Formula, Symmetry, Method, Energy of formation [eV per atom]
Sc3SnB, "Pm-3m, #221", r2SCAN, -0.69
KAlTiO4, "P31c, #159", r2SCAN, -3.05